DFT results

According to r²SCAN, a Ga dangling bond (backed by two As and one O) with added F near the interface of Al2O3 on cation-terminated In0.5Ga0.5As(001) (0.4 Å into the In0.5Ga0.5As from interface 1, the upper cation-terminated (001) face of In0.5Ga0.5As against Al2O3) (remark: one site in one model; the site was built around H, so may be tight; a lower structure may be missing; not checked against measurements) has a binding energy (positive if bound) relative to interstitial F 6.6 Å into the In0.5Ga0.5As (Fermi level at the VBM of In0.5Ga0.5As) of 1.81 eV, a binding energy (positive if bound) relative to interstitial F 6.6 Å into the In0.5Ga0.5As (Fermi level at mid-gap of In0.5Ga0.5As) of 1.81 eV and a binding energy (positive if bound) relative to interstitial F 6.6 Å into the In0.5Ga0.5As (Fermi level at the CBM of In0.5Ga0.5As) of 1.81 eV.